Computed values

Q: What does PBEsol give for pseudomorphic Rh on V(100) (remark: the same calculation in r2SCAN+rVV10 missed its lab check on wetting)?
A: The formation energy per atom of monolayer 1 relative to the unstrained bulk metal (negative = wetting) is -1.15 eV, the formation energy per atom of monolayer 2 relative to the unstrained bulk metal is 0.90 eV, the formation energy per atom of monolayer 3 relative to the unstrained bulk metal is 0.11 eV, the γ(1 ML/substrate) − γ(bare substrate), with μ_metal = E_bulk is -2.10 J/m², the Eb per atom at 1 ML vs. free atoms (positive = bound) is 7.82 eV and the burial energy per atom of the first monolayer, below the substrate's top layer is 0.57 eV.

Q: What does transition-state theory on r2SCAN+rVV10 give for Mo(CO)6 adsorbed on a full inhibitor layer of HCOOH (bound by HCOOH + OH* → CHO2* + H2O; 4.1 per nm²), less one molecule per cell, on a-SiO2 with an OH site density of 4.1 sites/nm² (in-plane cell area 1.45 nm²) (remark: not checked against measurements; one patch of a glass that a learned potential made; the slab has a lower form; with estimated vibrations)?
A: The Arrhenius activation energy Ea,des for desorption of the intact molecule, T = 250 °C is 0.77 eV, the log10(A_des / s⁻¹) for molecular desorption at 250 °C is 16.4, the log10 of the rate constant for non-dissociative desorption in s⁻¹ at 150 °C is 7.2, the log10 of the rate constant for non-dissociative desorption in s⁻¹ at 250 °C is 9.0 and the log10 of the rate constant for non-dissociative desorption in s⁻¹ at 350 °C is 10.2.

Q: What does rev-vdW-DF2 give for the solid-to-gas transition 2 BiI3 → Bi2I6 (layer structure, SG R-3, 2 f.u./primitive cell) (remark: this method missed its lab check on differences between like compounds; this functional's sublimation energies depend on the pseudopotentials)?
A: The sublimation energy excluding zero-point and thermal contributions is 251.9 kJ mol⁻¹ and the enthalpy change on sublimation at 298 K is 247.1 kJ mol⁻¹.

Task: estimate the r2SCAN molecular dynamics result for one impact of a neutral 5 eV Cl atom on Cl/Si(100)-(2×1) (two Cl per dimer, one on each atom) (incident along the normal, aimed at a point 0.1 Å from the highest Si atom, on a line that passes 0.75 Å from Cl 1.9 Å above the top and 0.10 Å from Si at the top, slab at 0 K, depths below the host's highest atom, negative above it) (remark: one trajectory, not a mean).
Answer: potential energy change at 1.3 fs -0.22 eV, potential energy change at 13.1 fs -0.25 eV, potential energy change at 24.9 fs -0.09 eV, potential energy change at 37.4 fs 1.35 eV, potential energy change at 44.2 fs 2.29 eV and potential energy change at 60 fs 0.58 eV